First-principles data

According to sX-LDA, the (100) surface of MgCdSSe (space group Pmn21) (10.4 Å film) (remark: doubtful: it includes the strain energy of another functional's geometry) has a γ_surf of 0.50 J/m². According to PBEsol, a neutral H interstitial in tetragonal AlGaAu₂Ba (space group #119) (simulation box of 25 atoms) has a DOS near E_F (about ±0.4 eV) of 0.482 states/eV per atom. According to HSE06, the monoclinic Zn₃Cd₂Se₂Te₃(010) surface (space group #8) (slab thickness = 4.3 Å) has a mean nearest-neighbour (NN) spacing of 2.511 angstrom, a film thickness (nucleus to nucleus) of 3.198 angstrom and a shortest nearest-neighbor distance of 2.410 angstrom. According to optB86b-vdW, a nanosheet of monoclinic AgBrCl (space group #8) (2L) (remark: doubtful) has a workfunction of 6.40 eV.